DFT results

Q: What does r2SCAN ΔSCF give for a Zn atom (neighbours O at 2.02, 2.03 and 2.12 Å; H at 1.66 Å; nearest metal Zn at 2.80 Å; 1.54 Å from the defect) at an O vacancy holding one H (charge +1; as H on metal; the missing O was bonded to 1 In and 2 Zn; nearest metals Zn at 1.5 Å, Zn at 1.6 Å, In at 2.5 Å, Ga at 2.9 Å and Zn at 3.4 Å) in amorphous InGaZnO4 of low density (5.53 g/cm³) (remark: not checked against measurements; a learned potential made the glass; without the cell's charged background, about 0.2 eV higher per unit of positive charge)?
A: The Zn 2p core-level binding energy shift relative to the Zn average in the defect-free film is 0.43 eV.